## AuCuNi4Sn2 (R-3m, rhombohedral), iron atom occupying a nickel lattice site (next to 1 Au, 3 Cu, 6 Ni and 4 Sn), 25% Fe doping
PBEsol results
density of states within about 0.4 eV of the Fermi level: 0.733 states/eV per atom
spin polarisation near the Fermi level: -34.83 %
net spin moment of the cell: 2.202 μB
largest spin moment on one atom: 2.068 μB

## Co2O5Sr2 (P4/mmm, tetragonal), manganese atom occupying a cobalt lattice site (4-fold site), 25% Mn doping
PBE results
density of states within about 0.4 eV of the Fermi level: 0.489 states/eV per atom
spin polarisation near the Fermi level: -58.83 %
net spin moment of the cell: 12.19 μB
largest spin moment on one atom: 3.455 μB

## body-centered cubic molybdenum
PBEsol results
density of states within about 0.4 eV of the Fermi level: 0.661 states/eV per atom

## CaIn2Si2 (P4mm, tetragonal), lead atom occupying an indium lattice site (site 1 of 2), 25% Pb doping
rSCAN results
density of states within about 0.4 eV of the Fermi level: 0.174 states/eV per atom

## Pt3S3Se7Zr2 (P3m1, trigonal), neutral missing zirconium atom (next to 6 Se), calculated in a cell of 45 atoms
PBE+D3(BJ) results
density of states within about 0.4 eV of the Fermi level: 0.318 states/eV per atom

## LaAlRu (Imma), under +2.25% of biaxial strain in the (001) plane (on the ordered crystal's own axes)
PBEsol results
density of states within about 0.4 eV of the Fermi level: 0.698 states/eV per atom

## INbSb (P-6m2, hexagonal)
LDA+SOC results
density of states within about 0.4 eV of the Fermi level: 0.674 states/eV per atom

## Fe2S3 (R-3c), (0001) surface, 11.7 Å film
r2SCAN results
remark: doubtful
density of states within about 0.4 eV of the Fermi level: 0.778 states/eV per atom

## MnP2Ti (P-3m1, trigonal)
PBE results
density of states within about 0.4 eV of the Fermi level: 0.710 states/eV per atom
spin polarisation near the Fermi level: -13.05 %
largest spin moment on one atom: 2.266 μB

## IrCu6Al (P4/mmm)
LDA (VWN) results
density of states within about 0.4 eV of the Fermi level: 0.356 states/eV per atom

## Cr3Ge2 (P-6m2), Ga substituting for Ge (3-fold site), 1 in 12
r2SCAN results
density of states within about 0.4 eV of the Fermi level: 0.671 states/eV per atom

## Cu6GaSn (P-6m2, hexagonal)
LDA results
density of states within about 0.4 eV of the Fermi level: 0.300 states/eV per atom

## Cu3Sn (P6_3/mmc, hexagonal), neutral missing tin atom, calculated in a cell of 24 atoms
PBEsol results
density of states within about 0.4 eV of the Fermi level: 0.284 states/eV per atom

## CNNb2 (P-3m1, trigonal), neutral boron in an interstitial position, calculated in a cell of 48 atoms
PBE results
density of states within about 0.4 eV of the Fermi level: 0.355 states/eV per atom

## S2Se2TaW (P3m1, trigonal), arsenic atom occupying a selenium lattice site (next to 3 Ta), 12.5% As doping
r2SCAN+D3(BJ) results
density of states within about 0.4 eV of the Fermi level: 0.340 states/eV per atom

## AlCGaO (P3m1, trigonal)
LDA results
density of states within about 0.4 eV of the Fermi level: 0.072 states/eV per atom